Simulation summary

formula & symmetry & method & overall single-axis fraction of the VBM spin texture (HSE06) [%] & valley splitting at the valence band maximum (HSE06) [meV] & HSE06 Rashba fraction of the VBM spin texture [%] \\
\hline
monoclinic Tl$_{4}$SiS$_{4}$ & Cc & HSE06 with spin-orbit coupling & 76 & 0.000 & 34 \\